{"formula": "α-cristobalite SiO2(101) with 4.9 single silanols per nm²", "case": "C atom (in C4H10AlO; bonded to H, O and 2 C) of the adsorbed product of the step O-H* + AlMe2(OiPr) → O-AlMe(OiPr)* + CH4, coverage 0.61 per nm²", "xc": "PBEsol ΔSCF on r2SCAN+rVV10 geometries", "remark": "its lab check passed, but had no case like this; the product may have lower forms", "C 1s core ionization energy (relative to the vacuum level of the surface with no adsorbate, calibrated using one experimental peak) [eV]": 291.74}